r2SCAN+rVV10 and PBEsol predicts that KGd2CuSe4 (Cmcm) has an ε∞ of 8.08, an ionic part of the relative permittivity of 7.92, a refractive index of 2.84, an optical anisotropy Δn of 0.303, a sub-gap reflectivity R of 0.230 and an electronic dipole polarizability of 34.5 Å³ per formula unit.
Measurements on MgP2O6 (amorphous) find a refractive index of 1.4974 (at 546.1 nm). r²SCAN gives MgP2O6 (C2/c) an ε∞ of 2.54, an ionic part of the relative permittivity of 3.16, a refractive index of 1.59, an optical anisotropy Δn of 0.045, a sub-gap reflectivity R of 0.053 and an electronic dipole polarizability of 8.22 Å³ per formula unit.
HSE gives Li4Ca2MgSi2N6 (C2/m) an ε∞ of 4.29, a refractive index of 2.07, an optical anisotropy Δn of 0.063, a sub-gap reflectivity R of 0.122 and an electronic dipole polarizability of 20.0 Å³ per formula unit.
r2SCAN+U and HSE06 gives ZnFeSnF6 (C2) an ε∞ of 2.67, an ionic part of the relative permittivity of 13.8, a refractive index of 1.64, an optical anisotropy Δn of 0.016, a sub-gap reflectivity R of 0.058 and an electronic dipole polarizability of 11.1 Å³ per formula unit.